Computed values

At the r2SCAN meta-GGA level, RbGaH<sub>2</sub> in Pnma shows a static dielectric constant κ of 7.8.
At the r2SCAN meta-GGA level, Ba5Sc6O14 in Cmc21 shows a static dielectric constant κ of 13.0.
At the r2SCAN+U and HSE06 level, Ca<sub>2</sub>TiTaO<sub>6</sub> in P2<sub>1</sub>/m shows a static dielectric constant κ of 26.6.
At the r2SCAN meta-GGA level, ErAsTe in Pnma shows a static dielectric constant κ of 25.0.
In the lab, MoO3 (Pnma) shows a static permittivity of 35 (298 K). At the r2SCAN and r2SCAN+rVV10 level, MoO<sub>3</sub> in Pc shows a static dielectric constant κ of 31.7.
At the r2SCAN meta-GGA level, IrSiTe in P2<sub>1</sub>/c shows a static dielectric constant κ of 22.2.
According to r2SCAN meta-GGA, K<sub>3</sub>AuGe<sub>4</sub> in Pmmn has a static dielectric constant κ of 12.9.
At the r2SCAN and r2SCAN+rVV10 level, Pb2HgCrO6 in P-1 shows a static dielectric constant κ of 14.6.